First-principles data

| Compound | Case | Method | Remark | Deformation energy of the sheet [eV] |
|---|---|---|---|---|
| single Sc atom on bicrystalline freestanding monolayer h-BN, 21.8° tilt boundary, 5-7 ring structure with N-N bonds | transition-state structure for through-plane migration across the sheet | r²SCAN+rVV10 | the highest hop lies on one face, not in the crossing | 0.61 |
| one vanadium atom on an unsupported 1T-phase TiS2 monolayer with one sulfur vacancy on the upper side | transition-state structure for through-plane migration across the sheet | r²SCAN+rVV10 | - | 3.51 |